Calculations on SnHgSe2 (P63mc) with rVV10 yield a volume of 32.3 Å³/atom.
With HSE12s, we obtain for TiZr₂S₂Se₄ (P3̄m1) a calculated band gap of 0.59 eV.
With DD-RSH-CAM, we obtain for Sc2InAl3N6 (P3m1) a calculated band gap of 2.90 eV.
Calculations on Zn₄AgHf (P4/mmm) with PET-MAD-S 1.6 (machine-learned potential) (remark: without LO-TO splitting) yield a highest zone-center phonon frequency of 182 cm-1.
Calculations on K₃F₂Br (Immm) with SG4 yield a bulk modulus of 20 GPa.
Calculations on ZrMo3CN3 (P3m1) with rev-vdW-DF2 yield a density of states within about 0.2 eV of the Fermi level of 0.383 states/eV per atom.
With MACE-MPA-0 (machine-learned potential), we obtain for Rh4As4SO3 (Cm) a bulk modulus of 96 GPa.
Calculations on MgPd5 (Cmmm) with HISS yield a lowest optical phonon at the zone centre (negative if imaginary) of 111.1 cm⁻¹.